DFT results

perovskite calcium tin oxide | HSE06, corrected for spin-orbit coupling | formation energy per atom -2.29 eV atom⁻¹